Calculated properties

pair of neutral Al and K atoms in vacuum, lowest electronic state found, relative to the separate atoms
functional: scalar-relativistic Hartree-Fock
remark: not checked against measurements
two-body interaction energy at 2.6 Å separation: 0.630 eV
two-body interaction energy at 2.8 Å separation: 0.330 eV

pair of neutral Cl and Fe atoms in vacuum, lowest electronic state found, relative to the separate atoms
functional: scalar-relativistic r²SCAN
remark: not checked against measurements
two-body interaction energy at 1.8 Å separation: -2.957 eV

an isolated pair of neutral Ca and Tl atoms, lowest electronic state found, relative to the separate atoms
functional: scalar-relativistic MP2
remark: not checked against measurements
two-body interaction energy at 0.9 Å separation: 280.6 eV

pair of neutral Sc and Fe atoms in vacuum, lowest electronic state found, relative to the separate atoms
functional: scalar-relativistic Hartree-Fock
remark: not checked against measurements
two-body interaction energy at 1.8 Å separation: 5.022 eV